Calculated properties

formula; symmetry; system; functional; remark; result
MgAl₂SnO₆; #146; -; MACE-MPA-0 (machine-learned potential); -; "elastic constant C44 83.71 GPa; Poisson's ratio (Hill average) 0.273; longitudinal speed of sound in a polycrystal 7.939 km/s; transverse speed of sound in a polycrystal 4.434 km/s; elastic Debye temperature 680.4 K"
Mg₂YAs₂; #164; -; PET-OMat-S (machine-learned potential); -; "elastic constant C44 42.43 GPa; Poisson's ratio (Hill average) 0.290; longitudinal speed of sound in a polycrystal 5.048 km/s; transverse speed of sound in a polycrystal 2.744 km/s; elastic Debye temperature 322.1 K"
Ti₄C; #141; -; PET-OMAD-S (machine-learned potential); -; "elastic constant C44 44.97 GPa; Poisson's ratio (Hill average) 0.315"
Mg₂CdO₃; #164; -; PET-OMAD-S (machine-learned potential); -; "elastic constant C44 90.32 GPa; Poisson's ratio (Hill average) 0.240; longitudinal speed of sound in a polycrystal 7.080 km/s; transverse speed of sound in a polycrystal 4.142 km/s; elastic Debye temperature 623.2 K"
TaPdNi₂Ge₂; #99; -; SevenNet-0 (machine-learned potential); -; "elastic constant C44 2.72 GPa; Poisson's ratio (Hill average) 0.462; longitudinal speed of sound in a polycrystal 4.367 km/s; transverse speed of sound in a polycrystal 1.158 km/s; elastic Debye temperature 162.3 K"
Ti4NiPd; P4/mmm; -; PET-OMat-S (machine-learned potential); -; "elastic constant C44 78.10 GPa; Poisson's ratio (Hill average) 0.342; longitudinal speed of sound in a polycrystal 5.572 km/s; transverse speed of sound in a polycrystal 2.728 km/s; elastic Debye temperature 366.5 K"
KInS₂; #119; -; PET-OMAD-S (machine-learned potential); -; "elastic constant C44 12.11 GPa; Poisson's ratio (Hill average) 0.301; longitudinal speed of sound in a polycrystal 3.848 km/s; transverse speed of sound in a polycrystal 2.052 km/s; elastic Debye temperature 231.9 K"
Y₂TiNbGe₂; #115; -; PET-OMat-S (machine-learned potential); -; "elastic constant C44 51.72 GPa; Poisson's ratio (Hill average) 0.285; longitudinal speed of sound in a polycrystal 4.881 km/s; transverse speed of sound in a polycrystal 2.678 km/s; elastic Debye temperature 321.1 K"
ordered In₀.₅Ga₀.₅S₀.₂₅Te₀.₇₅; #156; -; rVV10; -; "elastic constant C44 8.01 GPa; Poisson's ratio (Hill average) 0.284"
Ba₂OsBiO₆; #148; -; GGA-PBEsol; "not the ground state; doubtful: two programs disagree under PBEsol"; elastic constant C44 30.06 GPa
In₄Al₂As₃Bi₃; #156; -; GGA-PBEsol; -; "elastic constant C44 15.52 GPa; Poisson's ratio (Hill average) 0.336; longitudinal speed of sound in a polycrystal 3.308 km/s; transverse speed of sound in a polycrystal 1.645 km/s; elastic Debye temperature 175.3 K"
ScCuGa2; R-3m; -; PET-MAD-S 1.6 (machine-learned potential); -; "elastic constant C44 52.91 GPa; Poisson's ratio (Hill average) 0.253; longitudinal speed of sound in a polycrystal 5.074 km/s; transverse speed of sound in a polycrystal 2.918 km/s; elastic Debye temperature 376.3 K"
SnGe3Si6; R3m; -; MACE-MPA-0 (machine-learned potential); -; "elastic constant C44 32.96 GPa; Poisson's ratio (Hill average) 0.280; Vickers hardness (empirical estimate) 5.773 GPa; longitudinal speed of sound in a polycrystal 5.808 km/s; transverse speed of sound in a polycrystal 3.212 km/s; elastic Debye temperature 376.7 K"
TaRuCoAl; #99; -; PET-OMat-S (machine-learned potential); -; "elastic constant C44 85.93 GPa; Poisson's ratio (Hill average) 0.317; longitudinal speed of sound in a polycrystal 5.348 km/s; transverse speed of sound in a polycrystal 2.766 km/s; elastic Debye temperature 381.8 K"
BaAl₂Se₄; #97; -; PET-OMat-S+D3(BJ) (machine-learned potential); -; "elastic constant C44 21.34 GPa; Poisson's ratio (Hill average) 0.255; longitudinal speed of sound in a polycrystal 3.706 km/s; transverse speed of sound in a polycrystal 2.127 km/s; elastic Debye temperature 230.8 K"
TiNbIn₂; #123; -; PET-OMAD-S (machine-learned potential); -; "elastic constant C44 92.34 GPa; Poisson's ratio (Hill average) 0.298"
Cu₂HgSiS₄; #121; -; PET-MAD-S 1.6 (machine-learned potential); -; "elastic constant C44 37.42 GPa; Poisson's ratio (Hill average) 0.332; longitudinal speed of sound in a polycrystal 4.628 km/s; transverse speed of sound in a polycrystal 2.320 km/s; elastic Debye temperature 289.3 K"
KAg₃HfSe₄; #215; -; GGA-PBEsol; -; "elastic constant C44 0.52 GPa; Poisson's ratio (Hill average) 0.455"
NiAg₈; #139; -; MACE-MPA-0 (machine-learned potential); -; "elastic constant C44 46.02 GPa; Poisson's ratio (Hill average) 0.352; longitudinal speed of sound in a polycrystal 3.588 km/s; transverse speed of sound in a polycrystal 1.716 km/s; elastic Debye temperature 222.5 K"
CrNi₂Ag; #123; -; MACE-MPA-0 (machine-learned potential); -; "elastic constant C44 78.99 GPa; Poisson's ratio (Hill average) 0.309; longitudinal speed of sound in a polycrystal 5.058 km/s; transverse speed of sound in a polycrystal 2.657 km/s; elastic Debye temperature 376.4 K"
TiAlCu₂; #129; -; MACE-MPA-0 (machine-learned potential); -; "elastic constant C44 94.53 GPa; Poisson's ratio (Hill average) 0.334; longitudinal speed of sound in a polycrystal 5.724 km/s; transverse speed of sound in a polycrystal 2.860 km/s; elastic Debye temperature 397.3 K"
CdIn₂GeN₄; #121; -; PET-MAD-S 1.6+D3(BJ) (machine-learned potential); -; "elastic constant C44 91.38 GPa; Poisson's ratio (Hill average) 0.324; longitudinal speed of sound in a polycrystal 5.776 km/s; transverse speed of sound in a polycrystal 2.949 km/s; elastic Debye temperature 406.2 K"
RbFeO₆Cl; #149; -; GGA-PBEsol; -; "elastic constant C44 14.92 GPa; largest spin moment on one atom 1.569 μB; Poisson's ratio (Hill average) 0.292; longitudinal speed of sound in a polycrystal 5.462 km/s; transverse speed of sound in a polycrystal 2.963 km/s; elastic Debye temperature 413.8 K"
NaCaP; P4/nmm; -; PET-MAD-S 1.6 (machine-learned potential); -; "elastic constant C44 31.94 GPa; Poisson's ratio (Hill average) 0.220; longitudinal speed of sound in a polycrystal 5.983 km/s; transverse speed of sound in a polycrystal 3.587 km/s; elastic Debye temperature 416.0 K"
SnPtGe; #216; -; r²SCAN; -; "elastic constant C44 15.59 GPa; Poisson's ratio (Hill average) 0.424; longitudinal speed of sound in a polycrystal 3.686 km/s; transverse speed of sound in a polycrystal 1.340 km/s; elastic Debye temperature 165.5 K"
ordered Hf₀.₅Ti₀.₅PdCuAl; #115; -; PET-MAD-S 1.6 (machine-learned potential); -; "elastic constant C44 69.65 GPa; Poisson's ratio (Hill average) 0.346; longitudinal speed of sound in a polycrystal 4.958 km/s; transverse speed of sound in a polycrystal 2.408 km/s; elastic Debye temperature 327.6 K"
Si3Ge2Sn; I-4m2; -; PET-MAD-S 1.6 (machine-learned potential); -; "elastic constant C44 51.06 GPa; Poisson's ratio (Hill average) 0.257; Vickers hardness (empirical estimate) 6.229 GPa; longitudinal speed of sound in a polycrystal 5.505 km/s; transverse speed of sound in a polycrystal 3.150 km/s; elastic Debye temperature 365.4 K"
Hf5In; P-62m; -; PET-OMat-S (machine-learned potential); -; "elastic constant C44 46.74 GPa; Poisson's ratio (Hill average) 0.293; longitudinal speed of sound in a polycrystal 3.720 km/s; transverse speed of sound in a polycrystal 2.014 km/s; elastic Debye temperature 238.1 K"
Mg₃BN₃; #123; P = 10 GPa; PET-OMAD-S (machine-learned potential); -; "elastic constant C44 29.53 GPa; Poisson's ratio (Hill average) 0.327"
Ta₅NbC₃; #156; -; MACE-MPA-0 (machine-learned potential); -; "elastic constant C44 96.65 GPa; Poisson's ratio (Hill average) 0.313; longitudinal speed of sound in a polycrystal 5.712 km/s; transverse speed of sound in a polycrystal 2.978 km/s; elastic Debye temperature 413.1 K"
CdZnGeS₄; #82; -; PET-OMat-S+D3(BJ) (machine-learned potential); -; "elastic constant C44 33.79 GPa; Poisson's ratio (Hill average) 0.264; longitudinal speed of sound in a polycrystal 4.266 km/s; transverse speed of sound in a polycrystal 2.416 km/s; elastic Debye temperature 286.5 K"
MgPbSSe; #123; -; HSE; -; "elastic constant C44 26.37 GPa; Poisson's ratio (Hill average) 0.247; longitudinal speed of sound in a polycrystal 4.264 km/s; transverse speed of sound in a polycrystal 2.471 km/s; elastic Debye temperature 282.0 K"